crystal; symmetry; case; theory; remark; result
alpha-quartz silica; P3221; tin–sodium complex (Sn_Si–Na_i), global-minimum configuration found for each charge state; DD-r2SCAN; "the supercell may bias an open shell's anisotropy; depends on the cell's size; not checked against measurements"; "minimum principal component of the elastic dipole tensor for q = 0 (positive = expansive) 2.3 eV; intermediate eigenvalue of the elastic dipole tensor in charge state 0 (positive for lattice expansion) 5.0 eV; highest principal component of the elastic dipole tensor, P_max (charge state 0, positive for expansion of the host) 22.0 eV"
β-gallium(III) oxide; -; beryllium–iron complex (Be_Ga–Fe_Ga), global-minimum configuration found for each charge state; DD-r2SCAN; "the supercell may bias an open shell's anisotropy; not checked against measurements"; "lowest diagonal component of the elastic dipole tensor in its principal axes, for charge state +1 and a Fermi level at the valence band edge (positive if it swells the crystal) -15.3 eV; P2 (principal elastic dipole components ordered P1 ≤ P2 ≤ P3, positive = expansive), q = +1, EF = E_VBM -11.8 eV; largest principal elastic dipole component, q = +1, Fermi level referenced to and set at the VBM (positive sign for lattice dilation) -1.6 eV"
germanium (Ge); -; substitutional silver dopant (Ag_Ge), global-minimum configuration found for each charge state; DD-r2SCAN; the spin is unsure; "lowest diagonal component of the elastic dipole tensor in its principal axes, for charge state -1 and a Fermi level at the valence band edge (positive if it swells the crystal) -5.1 eV; P2 (principal elastic dipole components ordered P1 ≤ P2 ≤ P3, positive = expansive), q = -1, EF = E_VBM 6.3 eV; largest principal elastic dipole component, q = -1, Fermi level referenced to and set at the VBM (positive sign for lattice dilation) 6.3 eV"
monoclinic hafnia; P21/c; carbon–indium complex (C_O–In_Hf), global-minimum configuration found for each charge state; r²SCAN; "the supercell may bias an open shell's anisotropy; not checked against measurements"; "minimum principal component of the elastic dipole tensor for q = 0 (positive = expansive) 3.1 eV; intermediate eigenvalue of the elastic dipole tensor in charge state 0 (positive for lattice expansion) 8.6 eV; highest principal component of the elastic dipole tensor, P_max (charge state 0, positive for expansion of the host) 18.8 eV"
wurtzite AlN; P63mc; C on N's site next to Zn on Al's site, in its lowest form at each charge; r²SCAN; "the spin is unsure; not checked against measurements"; "minimum principal component of the elastic dipole tensor for q = 0 (positive = expansive) 2.5 eV; intermediate eigenvalue of the elastic dipole tensor in charge state 0 (positive for lattice expansion) 11.1 eV; highest principal component of the elastic dipole tensor, P_max (charge state 0, positive for expansion of the host) 12.9 eV"
gallium nitride (GaN); -; lithium–hydrogen complex (Li_Ga–H_i), global-minimum configuration found for each charge state; DD-r2SCAN; not checked against measurements; "lowest diagonal component of the elastic dipole tensor in its principal axes, for charge state +1 and a Fermi level at the valence band edge (positive if it swells the crystal) 6.9 eV; P2 (principal elastic dipole components ordered P1 ≤ P2 ≤ P3, positive = expansive), q = +1, EF = E_VBM 8.6 eV; largest principal elastic dipole component, q = +1, Fermi level referenced to and set at the VBM (positive sign for lattice dilation) 9.1 eV"
quartz-type germania; -; indium interstitial (In_i), ground-state configuration along the migration path; r²SCAN; "a rival form or path lies close; not checked against measurements"; "lowest diagonal component of the elastic dipole tensor in its principal axes, for charge state +3 and a Fermi level at the valence band edge (positive if it swells the crystal) -2.5 eV; P2 (principal elastic dipole components ordered P1 ≤ P2 ≤ P3, positive = expansive), q = +3, EF = E_VBM 3.7 eV; largest principal elastic dipole component, q = +3, Fermi level referenced to and set at the VBM (positive sign for lattice dilation) 5.1 eV"
theta-aluminum oxide; C2/m; fluorine–gallium complex (F_O–Ga_Al), global-minimum configuration found for each charge state; r²SCAN; not checked against measurements; "lowest diagonal component of the elastic dipole tensor in its principal axes, for charge state -1 and a Fermi level at the valence band edge (positive if it swells the crystal) 6.6 eV; P2 (principal elastic dipole components ordered P1 ≤ P2 ≤ P3, positive = expansive), q = -1, EF = E_VBM 9.2 eV; largest principal elastic dipole component, q = -1, Fermi level referenced to and set at the VBM (positive sign for lattice dilation) 12.3 eV"